DFT results

According to r2SCAN meta-GGA, the (001) surface of Os2HoSi2 (I4/mmm, tetragonal) (outermost layer Si, subsurface 2 Os) has a work function of 4.96 eV.
According to r²SCAN+rVV10 with HSE06 band edges, Ge_Te in Y4GeTe4 (C2/m, monoclinic) (Wyckoff position 4i (0.19, 0, 0.8), at the chemical potential limit that most favours the defect) (remark: further charges may be stable) has a formation energy with Fermi level at valence band top (charge -1) of 1.91 eV and a formation energy with Fermi level at valence band top (charge -2) of 2.20 eV.
At the r²SCAN+U level, the (110) surface of alpha-MoNiO4 (outermost layer a half-occupied layer of O, subsurface Mo, from the bulk band edges) shows an ionization potential of 7.98 eV.
At the HSE06 hybrid DFT level, P_S in zinc-blende ZnS shows a zero phonon line (electron capture at charge 0) of 2.47 eV, a relaxation energy (electron capture at charge 0) of 0.47 eV, a mean phonon energy (electron capture at charge 0) of 32 meV, a lower bound on the Huang Rhys factor (electron capture at charge 0) of 14.7, a classical barrier to nonradiative capture (electron capture at charge 0) of 2.16 eV and an emission peak if radiative (electron capture at charge 0) of 2.01 eV.
At the r²SCAN+rVV10 level, the (010) surface of KAlH4P4O14 (P-1) (ending in half a plane of KH2 over O) shows an outer atoms move out from slab middle (K) of -0.45 Å.
According to r²SCAN+U, TiVO4 (C2/m) has an energy of formation of -2.88 eV per atom.
At the r2SCAN meta-GGA level, a small hole polaron in mazorite (Ba3P2O8) shows a trapping energy of 0.87 eV, a level above valence band of 2.21 eV and a distortion energy of 1.34 eV.
At the HSE06 hybrid DFT level, Tb on Pt's site in PtOF2 (Pca21) (remark: further charges may be stable; 4f levels left out) shows a transition level above valence band (0/-1) of 0.71 eV and a transition level below conduction band (0/-1) of 1.70 eV.